Formula & Symmetry & Functional & Remark & Lowest optical phonon at the zone centre (negative if imaginary) [cm⁻¹] \\
\hline
FeMn$_{4}$ & #87 & hybrid DFT (HSE06) & not the ground state; doubtful & 223.9 \\